- Ac2 Cs1 Cu1 S3 Se1 in Cmcm, no. 63: r2SCAN meta-GGA net magnetization 0.00 Bohr magnetons per atom